DFT results

Task: estimate the DFT (r2SCAN) result for GaCuMg$_2$Se$_4$ (I$\bar{4}$, no. 82) (at p = 2 GPa).
Answer: median energy of optical transitions 6.097 eV

Q: What does DFT (PBEsol) give for barium metasilicate (P2$_1$2$_1$2$_1$, no. 19)?
A: The median energy of optical transitions is 10.73 eV.

Task: estimate the DFT (PBEsol) result for tetragonal perovskite strontium stannate (uniaxial strain ∥ [110]: -3.6%).
Answer: median energy of optical transitions 8.477 eV, strain energy E$_s$ 12.78 meV atom⁻¹ and σ (uniaxial, tension positive) -8.534 GPa

Q: What does MVS give for YWAs3 (P21/m) (-1.5% biaxial strain in the (001) plane, other dimensions held)?
A: The median energy of optical transitions is 1.385 eV.

Task: estimate the DFT (PBEsol) result for CuCNSe (P63mc) (on the lattice of CuCNS).
Answer: median energy of optical transitions 4.898 eV

Q: What does DFT (PBEsol) give for YAlO2S (P4mm) (-1.2% biaxial strain in the (001) plane)?
A: The median energy of optical transitions is 7.646 eV, the strain energy E$_s$ is 4.363 meV atom⁻¹ and the avg. in-plane stress (+ = tension) is -3.931 GPa.

Task: estimate the r2SCAN+D3(BJ) result for SiNH$_6$F (R3m, no. 160) (at p = 2 GPa).
Answer: median energy of optical transitions 10.81 eV

Q: What does HSE06+BSE give for 3R-silver aluminate (under uniaxial strain of +1.5% in the [11$\bar{2}$0] direction, other dimensions fixed)?
A: The median energy of optical transitions is 5.285 eV.

Q: What does DFT (PBEsol) give for WLi$_8$Se$_3$O$_{16}$ (P2, no. 3)?
A: The median energy of optical transitions is 8.694 eV.

Q: What does G0W0+BSE give for ZnSr$_3$O$_4$ (Amm2, no. 38)?
A: The median energy of optical transitions is 6.816 eV.

Task: estimate the r2SCAN+D3(BJ) result for Sr$_4$GeSeI$_2$ (P2/m, no. 10).
Answer: median energy of optical transitions 3.337 eV

Task: estimate the HSE06+BSE result for BNH$_5$Br (Cmc2$_1$, no. 36) (lattice parameters set to BNH$_5$Cl values).
Answer: median energy of optical transitions 8.506 eV